Computed values

rutile tin dioxide, nitrogen on the oxygen site, charge -1, C2v symmetry
functional: r2SCAN
average distance between the defect N atom and 3 neighboring Sn atoms: 2.009 Å
net spin magnetic moment: 0 Bohr magnetons